When the gas-phase reaction NbCl5(NH3) → NbCl5 + NH3 is calculated with a collision-limit estimate on r²SCAN-D4//PBE0-D3(BJ) (remark: not checked against measurements), the upper bound on log10(k∞/s⁻¹) at 200 °C is 4.7, the upper bound on log10(k∞/s⁻¹) at 300 °C is 6.6 and the upper bound on log10(k∞/s⁻¹) at 400 °C is 8.0.

We ran DFT-r2SCAN on a Ga atom (bonded to 4 O at 1.80 to 1.91 Å) (the higher in coupling of 2 such) in a-InGaZnO4 (cooling rate 270 K/ps) (defect-free, quenched sample 1) (remark: such values missed their lab check; a learned potential made the glass) and found that its ⁷¹Ga quadrupolar coupling constant C_Q is 23.4 MHz and its electric field gradient asymmetry parameter is 0.45.

We ran DFT-r2SCAN on Na on Zn's site at the inversion domain boundary of the type IDB* on (10-10) in ZnO (space group P63mc) (charge -1) (remark: not checked against measurements) and found that its ΔE_seg (site adjacent to the fault plane, nearest position, negative = segregation favored) is -0.096 eV.

We ran ωB97X-D3(BJ) on gaseous SiEtCl2⁻ (singlet, anion of: dichloro(ethyl)silicon) and found that its Si Hirshfeld charge is -0.07 e, its total Hirshfeld charge of the C₂H₅ ligand is -0.30 e and its Hirshfeld charge per Cl atom is -0.32 e.

When the band of the O-H stretch of OH bonded to two Al (the lower in wavenumber of 2 such; one mode per cell) at the reacting site before the step O-H* + SiCl4 → O-SiCl3* + HCl on hydroxylated α-Al2O3(0001), with 15.3 bridging OH per nm² (1.4 nm² cell) is calculated with DFT-PBEsol, the average bond length for the stretching mode is 0.973 Å.

When the reaction C=C + HF → C(F)-CH of one molecule with one C=C bond in hydrogenated amorphous carbon (a-C:H) with 36% H (modelled as C96H54) (at one 1.35 Å bond picked for a low transition state, with the attacked C bonded to 3 C, and the double bond's other C to 3 C at angles of 109° and 115° to the bond) is calculated with PBE0-D3(BJ) on r²SCAN+rVV10 geometries (remark: the same calculation in r2SCAN+rVV10 missed its lab check on reaction energies; the glass is a bond-switching model), the reaction energy ΔE referenced to the isolated molecule and the bare glass, negative if favorable is 0.10 eV.

We ran DFT-r2SCAN on a (110)-oriented surface of barium difluoride (space group Fm-3m, No. 225) (fluorite-type structure, 15.3 Å slab, relaxed in the 1×1 cell, cut between atomic planes 2.19 Å apart, with Ba and F outermost on both sides, for the outermost F atom) and found that its outward displacement from the ideal bulk position is -0.07 Å, its magnitude of the lateral shift from the unrelaxed bulk position is 0.11 Å, its Bader effective charge Q is -0.86 e and its shortest fluorine-barium distance is 2.622 Å.

We ran DFT-PBEsol on wurtzite AlN alloyed with Zn and Ge at 12.5% and 12.5% of the cation sites, respectively (stress-free, one quasi-random Al36Zn6Ge6N48 cell, single domain) (remark: not checked against measurements) and found that its piezoelectric tensor element e33 is 1.28 C/m², its piezoelectric tensor element e31 is -0.57 C/m², its piezoelectric tensor element e15 is -0.36 C/m² and its effective piezoelectric stress coefficient e31,f of a clamped film is -0.94 C/m².